Computed values

At the LAK on r²SCAN geometries level, the nearest metal to an H on metal at interstitial H (charge -1) in non-crystalline In–Ga–Zn oxide with [In]:[Ga]:[Zn] = 10:1:1 (remark: such values missed their lab check, which had only other elements; a learned potential made the glass; some sites aren't minima in HSE06; some sites include a lasting rearrangement of the glass; most sites probably have a lower form) shows a ¹¹⁵In NMR quadrupolar coupling magnitude abs(C_Q), averaged over 24 In sites of 257 MHz, an unsigned quadrupolar coupling C_Q of the ¹¹⁵In nucleus, lowest value among 24 sites where the species is In of 146 MHz, a ¹¹⁵In C_Q magnitude (max. of 24 In sites) of 379 MHz, a 1σ scatter of absolute ¹¹⁵In C_Q values over 24 sites occupied by In of 59 MHz, a site-averaged ¹¹⁵In quadrupolar coupling magnitude abs(C_Q) over 10 sites bonded to 4 O and 1 H of 281 MHz and a site-averaged ¹¹⁵In quadrupolar coupling magnitude abs(C_Q) over 14 sites bonded to 5 O and 1 H of 240 MHz.

At the DFT (r2SCAN) level, the metal atom (of those within 4 Å) whose 1s level changes most at an O vacancy (charge +2) in amorphous In-Ga oxide (In:Ga = 3:1) (remark: such values missed their lab check, which had only other elements; a learned potential made the glass; some sites aren't minima in HSE06; some sites include a lasting rearrangement of the glass) shows a ¹¹⁵In NMR quadrupolar coupling magnitude abs(C_Q), averaged over 27 In sites of 254 MHz, an unsigned quadrupolar coupling C_Q of the ¹¹⁵In nucleus, lowest value among 27 sites where the species is In of 92 MHz, a ¹¹⁵In C_Q magnitude (max. of 27 In sites) of 458 MHz, a 1σ scatter of absolute ¹¹⁵In C_Q values over 27 sites occupied by In of 87 MHz, a ¹¹⁵In C_Q magnitude (mean of the 6 sites with 4 O neighbors) of 305 MHz and a ¹¹⁵In C_Q magnitude (mean of the 16 sites with 5 O neighbors) of 256 MHz.

According to LAK on r²SCAN geometries, the nearest metal to an H on metal at an O vacancy holding one H (charge -1; with two electrons trapped on metals) in non-crystalline In–Ga–Zn oxide with [In]:[Ga]:[Zn] = 4:1:1 (remark: such values missed their lab check, which had only other elements; a learned potential made the glass; most sites may ionize in a larger cell; some sites aren't minima in HSE06; some sites include a lasting rearrangement of the glass; most sites are probably less stable than at charge +1) has a ¹¹⁵In NMR quadrupolar coupling magnitude abs(C_Q), averaged over 13 In sites of 269 MHz, an unsigned quadrupolar coupling C_Q of the ¹¹⁵In nucleus, lowest value among 13 sites where the species is In of 88 MHz, a ¹¹⁵In C_Q magnitude (max. of 13 In sites) of 453 MHz, a 1σ scatter of absolute ¹¹⁵In C_Q values over 13 sites occupied by In of 114 MHz, a site-averaged ¹¹⁵In quadrupolar coupling magnitude abs(C_Q) over 4 sites bonded to 4 O and 1 H of 296 MHz and a site-averaged ¹¹⁵In quadrupolar coupling magnitude abs(C_Q) over 8 sites bonded to 5 O and 1 H of 241 MHz.

According to DFT (r2SCAN), a metal with a share of the trapped electrons at an O vacancy holding one H (charge -1; with two electrons trapped on metals) in amorphous In-Zn-O with In:Zn = 1:2 (remark: such values missed their lab check, which had only other elements; a learned potential made the glass; most sites may ionize in a larger cell; some sites include a lasting rearrangement of the glass; most sites are probably less stable than at charge +1) has a ¹¹⁵In NMR quadrupolar coupling magnitude abs(C_Q), averaged over 21 In sites of 258 MHz, an unsigned quadrupolar coupling C_Q of the ¹¹⁵In nucleus, lowest value among 21 sites where the species is In of 156 MHz, a ¹¹⁵In C_Q magnitude (max. of 21 In sites) of 418 MHz, a 1σ scatter of absolute ¹¹⁵In C_Q values over 21 sites occupied by In of 63 MHz, a ¹¹⁵In C_Q magnitude (mean of the 6 sites with 3 O neighbors) of 303 MHz and a ¹¹⁵In C_Q magnitude (mean of the 10 sites with 4 O neighbors) of 232 MHz.

According to LAK on r²SCAN geometries, a metal with a share of the trapped electrons at an O vacancy holding one H (charge -1; with two electrons trapped on metals) in non-crystalline In–Ga–Zn oxide with [In]:[Ga]:[Zn] = 1:4:1 (remark: such values missed their lab check, which had only other elements; a learned potential made the glass; some sites may ionize in a larger cell; some sites include a lasting rearrangement of the glass; most sites are probably less stable than at charge +1) has a ¹¹⁵In NMR quadrupolar coupling magnitude abs(C_Q), averaged over 11 In sites of 270 MHz, an unsigned quadrupolar coupling C_Q of the ¹¹⁵In nucleus, lowest value among 11 sites where the species is In of 102 MHz, a ¹¹⁵In C_Q magnitude (max. of 11 In sites) of 525 MHz, a 1σ scatter of absolute ¹¹⁵In C_Q values over 11 sites occupied by In of 123 MHz, a ¹¹⁵In C_Q magnitude (mean of the 5 sites with 4 O neighbors) of 296 MHz and a ¹¹⁵In C_Q magnitude (mean of the 3 sites with 5 O neighbors) of 211 MHz.

According to DFT (r2SCAN), the nearest metal to an H on metal at an O vacancy holding one H (charge -1; with two electrons trapped on metals) in non-crystalline In–Ga–Zn oxide with [In]:[Ga]:[Zn] = 2:3:1 (remark: such values missed their lab check, which had only other elements; a learned potential made the glass; most sites are probably less stable than at charge +1) has a ¹¹⁵In NMR quadrupolar coupling magnitude abs(C_Q), averaged over 5 In sites of 329 MHz, an unsigned quadrupolar coupling C_Q of the ¹¹⁵In nucleus, lowest value among 5 sites where the species is In of 192 MHz, a ¹¹⁵In C_Q magnitude (max. of 5 In sites) of 446 MHz and a 1σ scatter of absolute ¹¹⁵In C_Q values over 5 sites occupied by In of 93 MHz.

At the DFT (r2SCAN) level, the metal atom (of those within 4 Å) whose 1s level changes most at interstitial H (charge +1) in amorphous In-Ga-Zn oxide (In:Ga:Zn = 2:1:2) (remark: such values missed their lab check, which had only other elements; a learned potential made the glass; some sites include a lasting rearrangement of the glass) shows a ¹¹⁵In NMR quadrupolar coupling magnitude abs(C_Q), averaged over 12 In sites of 227 MHz, an unsigned quadrupolar coupling C_Q of the ¹¹⁵In nucleus, lowest value among 12 sites where the species is In of 136 MHz, a ¹¹⁵In C_Q magnitude (max. of 12 In sites) of 378 MHz, a 1σ scatter of absolute ¹¹⁵In C_Q values over 12 sites occupied by In of 78 MHz, a ¹¹⁵In C_Q magnitude (mean of the 6 sites with 5 O neighbors) of 263 MHz and a ¹¹⁵In C_Q magnitude (mean of the 5 sites with 6 O neighbors) of 184 MHz.

At the HSE06 on r²SCAN geometries level, a metal with a share of the trapped electrons at an O vacancy (charge 0) in amorphous In-Ga-O with In:Ga = 1:1 (remark: such values missed their lab check, which had only other elements; a learned potential made the glass; some sites may ionize in a larger cell; some sites aren't minima in HSE06; some sites include a lasting rearrangement of the glass) shows a ¹¹⁵In C_Q magnitude (mean of the 7 sites with 5 O neighbors) of 215 MHz.